| Formula | Symmetry | Theory | Result |
|---|---|---|---|
| AlGeSb | P-3m1 | r2SCAN meta-GGA | electronic DOS in a window of about ±0.2 eV centered on the Fermi energy 0.060 states/eV per atom |
| HfTi3CN3 | Pm-3m | HSE06 hybrid DFT | calculated electronic band gap 0.00 eV |